Calculated properties

We ran hybrid DFT (HSE06) on cubic Pb₃SnTe₄ in Pm-3m and found that its theoretical energy band gap is 0.38 eV. We ran hybrid DFT (HSE06) on tetragonal RhNbO₄ in I4₁md and found that its theoretical energy band gap is 2.52 eV.